First-principles data

When ordered Ta7Te3.5Se9.5 (space group P1) is calculated with r2SCAN, the bulk modulus is 55 GPa.